DFT results

crystal & case & theory & remark & result \\
\hline
amorphous Ga-Zn-O with Ga:Zn = 1:2 & Zn atom (bonded to 4 O at 1.91 to 2.12 Å) (the lower in coupling of 2 such), defect-free, melt-quenched sample 7 & r2SCAN with semicore states & such values missed their lab check; a learned potential made the glass & C_Q (e²qQ/h) of ⁶⁷Zn -25.4 MHz \\
amorphous Ga-Zn-O with Ga:Zn = 1:1 & Zn atom (bonded to 4 O; 3.64 Å from the defect) at interstitial H (charge -1; as H on metal; nearest metals Zn at 1.6 Å, Zn at 1.7 Å, Ga at 2.8 Å, Ga at 3.3 Å and Zn at 3.4 Å) & r2SCAN & such values missed their lab check; a learned potential made the glass; usually not the lowest form at this charge; includes a lasting rearrangement of the glass & C_Q (e²qQ/h) of ⁶⁷Zn 20.3 MHz; EFG tensor asymmetry 0.84 \\
amorphous multicomponent oxide with In, Ga and Zn cations in a mole ratio of 1:3:6 & Zn atom (bonded to 4 O; 3.79 Å from the defect) at an O vacancy holding one H (charge -1; as H on metal; the missing O was bonded to 1 In, 1 Ga and 2 Zn; nearest metals Zn at 1.9 Å, Zn at 2.0 Å, Ga at 2.0 Å, In at 2.2 Å and Zn at 2.8 Å) & HSE06 on r2SCAN geometries & such values missed their lab check; a learned potential made the glass; it may ionize in a larger cell; metals trap two of the electrons, and in HSE06 such forms are almost never as stable as charge +1 & C_Q (e²qQ/h) of ⁶⁷Zn 27.6 MHz \\
amorphous In-Zn oxide (In:Zn = 1:2) & Zn atom (bonded to 3 O; to 4 O without the defect; 2.19 Å from the defect) at an O vacancy holding one H (charge -1; as H on metal; the missing O was bonded to 5 Zn; nearest metals Zn at 1.8 Å, Zn at 1.9 Å, Zn at 2.1 Å, Zn at 2.2 Å and Zn at 2.3 Å) & r2SCAN & such values missed their lab check; a learned potential made the glass; it may ionize in a larger cell; metals trap two of the electrons, and in HSE06 such forms are almost never as stable as charge +1 & C_Q (e²qQ/h) of ⁶⁷Zn 40.1 MHz; EFG tensor asymmetry 0.35 \\
a-InGaZnO4 obtained at a quenching rate of 3 K ps⁻¹ & Zn atom (bonded to 5 O; 3.85 Å from the defect) at an O vacancy (charge +2; the missing O was bonded to 1 Ga and 2 Zn; nearest metals Zn at 2.1 Å, Ga at 2.1 Å, Zn at 2.9 Å, In at 2.9 Å and Ga at 3.1 Å) & r2SCAN & such values missed their lab check; a learned potential made the glass; includes a lasting rearrangement of the glass & C_Q (e²qQ/h) of ⁶⁷Zn 16.0 MHz; EFG tensor asymmetry 0.62 \\
amorphous Ga-Zn-O with Ga:Zn = 1:5 & Zn atom (bonded to 3 O; to 5 O without the defect; 3.62 Å from the defect) at an O vacancy holding two H (charge +2; as one H on metal and a hydroxyl; the missing O was bonded to 2 Ga and 1 Zn; nearest metals Ga at 1.7 Å, Zn at 2.0 Å, Ga at 2.9 Å, Zn at 3.0 Å and Ga at 3.3 Å) & r2SCAN & such values missed their lab check; a learned potential made the glass; the sign means little, as η is near 1 & C_Q (e²qQ/h) of ⁶⁷Zn -46.2 MHz; EFG tensor asymmetry 0.92 \\
amorphous In-Zn-O with In:Zn = 1:5 & Zn atom (bonded to 4 O; 3.94 Å from the defect) at an O vacancy holding one H (charge +1; as H on metal; the missing O was bonded to 4 Zn; nearest metals Zn at 1.9 Å, Zn at 2.0 Å, Zn at 2.2 Å, Zn at 2.3 Å and Zn at 2.7 Å) & LAK on r2SCAN geometries & such values missed their lab check; a learned potential made the glass & C_Q (e²qQ/h) of ⁶⁷Zn 20.9 MHz \\
amorphous multicomponent oxide with In, Ga and Zn cations in a mole ratio of 1:1:2 & Zn atom (bonded to 4 O; 3.59 Å from the defect) at an O vacancy (charge 0; the missing O was bonded to 1 In, 1 Ga and 2 Zn; nearest metals Zn at 1.8 Å, In at 1.9 Å, Zn at 1.9 Å, Ga at 2.5 Å and Zn at 3.4 Å) & LAK on r2SCAN geometries & such values missed their lab check; a learned potential made the glass & C_Q (e²qQ/h) of ⁶⁷Zn 19.8 MHz \\
amorphous multicomponent oxide with In, Ga and Zn cations in a mole ratio of 5:1:6 & Zn atom (neighbours O at 1.97, 2.01 and 2.01 Å; H at 1.66 Å; nearest metal Zn at 2.85 Å; 1.66 Å from the defect) at an O vacancy holding two H (charge 0; as two H on metals; the missing O was bonded to 4 Zn; nearest metals Zn at 1.9 Å, Zn at 1.9 Å, Zn at 1.9 Å, Zn at 2.2 Å and Ga at 3.5 Å) & LAK on r2SCAN geometries & such values missed their lab check; a learned potential made the glass & C_Q (e²qQ/h) of ⁶⁷Zn 33.9 MHz; EFG tensor asymmetry 0.31 \\
amorphous In-Zn-O with In:Zn = 1:3 & Zn atom (bonded to 4 O; 3.62 Å from the defect) at an O vacancy (charge +2; the missing O was bonded to 4 Zn; nearest metals Zn at 1.5 Å, Zn at 1.9 Å, Zn at 2.8 Å, Zn at 2.9 Å and Zn at 3.0 Å) & HSE06 on r2SCAN geometries & such values missed their lab check; a learned potential made the glass; includes a lasting rearrangement of the glass & C_Q (e²qQ/h) of ⁶⁷Zn -8.2 MHz \\
amorphous In-Zn oxide (In:Zn = 2:1) & Zn atom (bonded to 4 O; 3.73 Å from the defect) at an O vacancy holding one H (charge -1; as H on metal; the missing O was bonded to 3 In; nearest metals In at 1.8 Å, In at 2.0 Å, In at 3.0 Å, In at 3.5 Å and Zn at 3.5 Å) & r2SCAN & such values missed their lab check; a learned potential made the glass; it may ionize in a larger cell; metals trap two of the electrons, and in HSE06 such forms are almost never as stable as charge +1; includes a lasting rearrangement of the glass; the sign means little, as η is near 1 & C_Q (e²qQ/h) of ⁶⁷Zn -15.3 MHz; EFG tensor asymmetry 0.92 \\
amorphous multicomponent oxide with In, Ga and Zn cations in a mole ratio of 2:1:3 & Zn atom (bonded to 4 O at 1.89 to 2.04 Å), defect-free, melt-quenched sample 3 & LAK on r2SCAN geometries & such values missed their lab check; a learned potential made the glass & C_Q (e²qQ/h) of ⁶⁷Zn 21.1 MHz \\